When LaYInGa in F-43m is calculated with rMS-RPBEl, the computed band gap is 0.00 eV.
When Pb substituting for Mg (Pb_Mg) in MgAu3Cu in C2/c (1 in every 6 substituted) is calculated with r²SCAN, the lattice constant a is 4.844 Å, the lattice constant b is 14.71 Å, the lattice constant c is 4.837 Å, the mean distance from the doped site to its 12 nearest neighbours is 2.995 Å and the change in volume per atom is 2.657 %.
We ran SevenNet-l3i5 (machine-learned potential) on Cr3Mn4 in I4/mmm and found that its lowest optical phonon at the zone centre (negative if imaginary) is 121.8 cm⁻¹.
We ran HSEsol on Cu2SiSe3 in Imm2 and found that its density of states within about 0.4 eV of the Fermi level is 0.025 states/eV per atom.
We ran rev-vdW-DF2 on In2Te2S3 in C2/m (remark: doubtful: the gap is so narrow that the bands may be inverted) and found that its electron effective mass is 0.12 m_e.
When LaZnPS in R-3m is calculated with r²SCAN, the lattice constant a is 4.348 Å and the lattice constant c is 34.23 Å.
When a neutral La-on-Pd antisite in La2PdAs2 in P63/mmc (30-atom cell, from the pure elements) is calculated with N12 (remark: doubtful: it includes the strain energy of another functional's geometry), the formation energy is 2.05 eV.
We ran BEEF-vdW on neutral B at an interstitial site (B_i) in HfPtCuIn in F-43m (periodic cell with 32 atoms) and found that its density of states within about 0.4 eV of the Fermi level is 0.371 states/eV per atom.